BaMg4PbSb2 (P4/mmm) was studied in HSEsol, where its theoretical lowest direct bandgap equals 0.67 eV, its volumetric mass density equals 4.96 g/cm³ and its formation energy with respect to competing phases equals 40 meV per atom.

Mg4NiS5 (R-3m) was studied in r2SCAN, where its theoretical lowest direct bandgap equals 2.10 eV.

Within HSE06, Hg8Br3Cl (Cm) is found to have a theoretical lowest direct bandgap of 1.74 eV.

lithium monoboride (Fd-3m) was studied in HSE06, where its theoretical lowest direct bandgap equals 2.01 eV.